[HSE06 on r2SCAN+rVV10 geometries] HfO2:Al (Pca2₁, 12.5% cation-site substitution, 3.12% of O sites vacant for charge balance), (111) thin film, in-plane biaxial strain 0%, one Hf28Al4O62 quasirandom supercell, homogeneous ferroelectric switching along the Pbcm path in which O²⁻ penetrates the cation planes (remark: not checked against measurements; a more distorted form of the stress-free polar phase is lower): energy barrier to polarisation reversal, ΔEb = 210.5 meV per formula unit
[r²SCAN] polar o-ZrO2 co-doped on the cation sublattice with Sr (6.25%) and Ta (12.5%), zero stress, one Zr26Ta4Sr2O64 SQS supercell, best unconstrained minimum-energy path found for switching 32 f.u. (remark: not checked against measurements; its saddle is one of uniform reversal): energy barrier to polarisation reversal, ΔEb = 17.0 meV per formula unit
[r2SCAN+rVV10] wurtzite AlN with Zn on 12.5% of the cation sites and W on 4.17% of the cation sites, stress-free, one quasi-random Al40Zn6W2N48 cell, uniform polarization reversal through the layered hexagonal structure (remark: not checked against measurements): energy barrier to polarisation reversal, ΔEb = 189.5 meV per formula unit, energy difference between the reversed and initial states at fixed dopant positions = 3.7 meV per formula unit, spontaneous polarisation along c, taken as half the switched charge = 131.3 μC cm⁻²
[GGA-PBEsol] wurtzite ZnS with Cd on 16.7% of the cation sites, stress-free, one quasi-random Zn40Cd8S48 cell, lowest unconstrained path found for polarization reversal in 48 formula units (remark: not checked against measurements): energy barrier to polarisation reversal, ΔEb = 76.1 meV per formula unit